compound & case & theory & remark & result \\
\hline
AlN(0001), with NH2 on three in four of the top Al atoms and NH3 on the rest & band of the rock of NH2 bonded to Al (the 3rd highest in wavenumber of 3 such; 2 modes per cell), 1.0 nm² cell & r2SCAN+rVV10 & not checked against measurements; the slab has an unscreened polarization field & out-of-plane IR intensity per cell 0.3 km/mol \\
the gas-phase ion-pair formation e⁻ + ZrCl(OH) → Zr(OH)⁺ + Cl⁻ + e⁻ & - & B2GP-PLYP-D3(BJ)//ωB97X-D3(BJ) & not checked against measurements; a ground state's spin is unsure & 0 K thermochemical limit for the reaction 7.86 eV \\
Si-I & N$_\text{i}$ center, neutral, 1 unpaired electron, 1e20 defects/cm³ & HSE06 (partly with r2SCAN force constants) + T-matrix and Boltzmann transport & the same calculation in r2SCAN missed its lab check; leaves out scattering by the defect's spin or reorientation; from a small supercell, whose images affect the defect strongly & lattice contribution to the thermal conductivity at 200 K 168 W/mK; lattice contribution to the thermal conductivity at 400 K 79.0 W/mK; lattice contribution to the thermal conductivity at 600 K 53.4 W/mK \\
fluorinated monoclinic HfO2(-111), with 18.3 F per nm² & surface Hf atom (bonded to 3 O and 4 F, and to O of the adsorbate; 2.1 Å below the adsorbate-free surface's top heavy atom) beside intact adsorbed MoO2Cl2, coverage 0.76 per nm² & HSE06 ΔSCF on r2SCAN+rVV10 geometries & its lab check passed, but had no case like this; the surface is metastable, as it has a lower form; a bond of the surface opens; less sure for a transition metal in a compound & Hf 4f7/2 chemical shift referenced to the substrate's own Hf 4f7/2 line 0.95 eV \\
gas-phase dissociation InMe2(Me-amd)⁺ → InMe(Me-amd)⁺ + CH3 & Me-amd: N,N'-dimethylacetamidinato & ωB97M-V//ωB97X-D3(BJ) & not checked against measurements & D(0 K) 1.04 eV \\
ZnF2(110) & reaction Zn* + 2 F* + 2 pyridine(g) → Zn vacancy + ZnF2(py)2(g) (py = pyridine) at a top Zn atom (originally bonded to 5 F), 1.65 nm² cell & ωB97M-V//r2SCAN+rVV10 & not checked against measurements & overall reaction energy per removed atom 1.77 eV \\
gas-phase dissociative electron attachment e⁻ + WCl5(OEt) → WCl5 + OEt⁻ & - & B2GP-PLYP-D3(BJ)//ωB97X-D3(BJ) & not checked against measurements & 0 K thermochemical limit for the reaction 1.52 eV \\
gas-phase dissociation GaCl2(dmae) → GaCl2 + dmae & dmae: 2-dimethylaminoethoxo & r2SCAN-D4//ωB97X-D3(BJ) & not checked against measurements & bond dissociation energy at 0 K 4.37 eV \\